Simulation summary

| Formula | Space group | Theory | Result |
|---|---|---|---|
| BiTeU | P4/nmm, #129 | r2SCAN+rVV10 | states at Fermi level with spin-orbit coupling 0.48 per eV per atom |
| Ba2NiPt | R3m, #160 | r2SCAN+rVV10 | electrons outside the atoms per formula unit 0.07 |
| Pt5Sc4 | P6_3/mcm, #193 | r2SCAN | permittivity at 633 nm (ε1) -4.4; permittivity at 633 nm (ε2) 21 |
| CoLa4Ni2 | C2/m, #12 | r2SCAN | volume 26.0 Å³/atom |
| Ca4InMg | C2/m, #12 | r2SCAN | mean Bader basin volume (Ca) 20.8 Å³; mean Bader basin volume (Mg) 60.2 Å³; mean Bader basin volume (In) 60.9 Å³ |
| Cl4KTl2 | C2/m, #12 | r2SCAN+rVV10 shifted to the HSE06 gap | refractive index at long wavelengths 1.86; electronic permittivity 3.45; refractive index at 589 nm 1.92; birefringence at long wavelengths 0.038; birefringence at 589 nm 0.046; onset of direct absorption at 1 per μm 2.86 eV |
| LaScRuGe2 | I-4m2 | r2SCAN | mean interband ε2 from 800 to 2500 nm 20 |
| Mg4NiIr | P4/mmm | r2SCAN | reflectance (450 nm) 52 %; reflectance (550 nm) 50 %; reflectance (633 nm) 53 %; reflectance (650 nm) 54 % |
| FLaSe | P6_3/mmc, #194 | r2SCAN | field gradient Vzz (La) 13.0 ×10²¹ V/m²; field gradient's asymmetry (La) 0.00; quadrupole coupling size (La) 65.0 MHz; highest NQR line (La) 13.9 MHz; field gradient Vzz (Se) 3.62 ×10²¹ V/m²; field gradient's asymmetry (Se) 0.00 |
| C14H10N2Se | C2/c, #15 | r2SCAN+rVV10 | electron mass (at 6° from c) 4.3 m_e; electron mass (at 6° from the normal to the bc plane) 17 m_e; electron mass (along b) 30 m_e |
| La4Co3RuSi4 | P-4m2 | r2SCAN | electrons per atom (filled shells, La 5d) 2.4; band centre from the Fermi level (filled shells, La 5d) -1.98 eV; electrons per atom (filled shells, La 4f) 0.2; band centre from the Fermi level (filled shells, La 4f) -1.75 eV; electrons per atom (filled shells, Co 3d) 7.9; band centre from the Fermi level (filled shells, Co 3d) -1.96 eV |
| PTiW | P-62m, #189 | r2SCAN | bulk modulus 235 GPa |